{"compound": "orthorhombic Ba₃Pt₂Sn₇", "space_group": "Cmmm", "method": "r²SCAN", "real part of the relative permittivity at 633 nm": -4.9, "ε2 at 633 nm": 17}
{"compound": "cubic Ti₃In", "space_group": "Pm3̄m", "method": "r²SCAN", "real part of the relative permittivity at 633 nm": -6.8, "ε2 at 633 nm": 25}
{"compound": "orthorhombic V₂WCr", "space_group": "Immm", "method": "r²SCAN", "real part of the relative permittivity at 633 nm": 1.4, "ε2 at 633 nm": 26}
{"compound": "ScNbRh2", "space_group": "P4/mmm", "method": "r²SCAN", "real part of the relative permittivity at 633 nm": -3.8, "ε2 at 633 nm": 24}
{"compound": "orthorhombic Sr₃Pd₂P₃", "space_group": "Cmcm", "method": "r²SCAN", "real part of the relative permittivity at 633 nm": 7.4, "ε2 at 633 nm": 8.5}
{"compound": "tetragonal URh₂B₂C", "space_group": "I4/mmm", "method": "r²SCAN", "real part of the relative permittivity at 633 nm": 1.9, "ε2 at 633 nm": 26}
{"compound": "hexagonal Sc₅Ni₉Si₇", "space_group": "P6̄", "method": "r²SCAN", "real part of the relative permittivity at 633 nm": 1.7, "ε2 at 633 nm": 20}
{"compound": "cubic BaAl₃Ge₃", "space_group": "Pm3̄n", "method": "r²SCAN", "real part of the relative permittivity at 633 nm": 18, "ε2 at 633 nm": 11}
{"compound": "orthorhombic Y₆ZnSi₂", "space_group": "Immm", "method": "r²SCAN", "real part of the relative permittivity at 633 nm": 2.2, "ε2 at 633 nm": 17}
{"compound": "tetragonal Y₅Rh₄Zn", "space_group": "P4/mmm", "method": "r²SCAN", "real part of the relative permittivity at 633 nm": -5.6, "ε2 at 633 nm": 11}
{"compound": "orthorhombic YZrAu₂", "space_group": "Amm2", "method": "r²SCAN", "real part of the relative permittivity at 633 nm": -3.1, "ε2 at 633 nm": 17}
{"compound": "rhombohedral BiSb", "space_group": "R3̄m", "method": "r2SCAN+rVV10", "real part of the relative permittivity at 633 nm": -6.4, "ε2 at 633 nm": 44}
{"compound": "orthorhombic La₃Mg₄In₄", "space_group": "Immm", "method": "r²SCAN", "real part of the relative permittivity at 633 nm": -1.6, "ε2 at 633 nm": 29}
{"compound": "Mg2Pd6BAs", "space_group": "P-1", "method": "r²SCAN", "real part of the relative permittivity at 633 nm": -2.8, "ε2 at 633 nm": 19}
{"compound": "hexagonal ScMo₂AlC₂", "space_group": "P6₃/mmc", "method": "r²SCAN", "real part of the relative permittivity at 633 nm": 4.3, "ε2 at 633 nm": 15}
{"compound": "tetragonal BaAuGe₃", "space_group": "I4mm", "method": "r²SCAN", "real part of the relative permittivity at 633 nm": -1.3, "ε2 at 633 nm": 23}
{"compound": "monoclinic Mg₆ZnGa₂", "space_group": "C2/m", "method": "r²SCAN", "real part of the relative permittivity at 633 nm": -33, "ε2 at 633 nm": 21}
{"compound": "orthorhombic BaSr₅Zn₆", "space_group": "Cmmm", "method": "r²SCAN", "real part of the relative permittivity at 633 nm": -7.3, "ε2 at 633 nm": 12}
{"compound": "orthorhombic SrPd₂In₃", "space_group": "Cmcm", "method": "r²SCAN", "real part of the relative permittivity at 633 nm": -5.0, "ε2 at 633 nm": 19}
{"compound": "rhombohedral La₃MgAl₈", "space_group": "R3m", "method": "r²SCAN", "real part of the relative permittivity at 633 nm": -10, "ε2 at 633 nm": 32}
{"compound": "Ba2Au3Sn6", "space_group": "P-62m", "method": "r²SCAN", "real part of the relative permittivity at 633 nm": -3.0, "ε2 at 633 nm": 24}
{"compound": "orthorhombic La₂Au₃Zn₅", "space_group": "Ibam", "method": "r²SCAN", "real part of the relative permittivity at 633 nm": -9.6, "ε2 at 633 nm": 12}
{"compound": "tetragonal AgIn₃", "space_group": "P4/mmm", "method": "r²SCAN", "real part of the relative permittivity at 633 nm": -38, "ε2 at 633 nm": 17}
{"compound": "orthorhombic LaPdAg", "space_group": "Pmma", "method": "r²SCAN", "real part of the relative permittivity at 633 nm": 0.99, "ε2 at 633 nm": 10}
{"compound": "orthorhombic ScPt₂Ge", "space_group": "Cmcm", "method": "r²SCAN", "real part of the relative permittivity at 633 nm": 11, "ε2 at 633 nm": 21}
{"compound": "orthorhombic CaYPd₂Al₄", "space_group": "Amm2", "method": "r²SCAN", "real part of the relative permittivity at 633 nm": -2.4, "ε2 at 633 nm": 18}
{"compound": "tetragonal NiAgZn₆", "space_group": "P4/mmm", "method": "r²SCAN", "real part of the relative permittivity at 633 nm": -12, "ε2 at 633 nm": 21}
{"compound": "cubic ZrNbMoIr", "space_group": "F4̄3m", "method": "r²SCAN", "real part of the relative permittivity at 633 nm": 14, "ε2 at 633 nm": 33}
{"compound": "tetragonal SrIrPtAl₂", "space_group": "P4/nmm", "method": "r²SCAN", "real part of the relative permittivity at 633 nm": -6.4, "ε2 at 633 nm": 22}
{"compound": "orthorhombic Sc₂Rh₅Te", "space_group": "Pbam", "method": "r²SCAN", "real part of the relative permittivity at 633 nm": 5.1, "ε2 at 633 nm": 31}
{"compound": "monoclinic Ba₂AuSi₂", "space_group": "C2/m", "method": "r²SCAN", "real part of the relative permittivity at 633 nm": 4.5, "ε2 at 633 nm": 13}
{"compound": "orthorhombic MnCoAlSi", "space_group": "Pmmm", "method": "r²SCAN", "real part of the relative permittivity at 633 nm": 4.4, "ε2 at 633 nm": 15}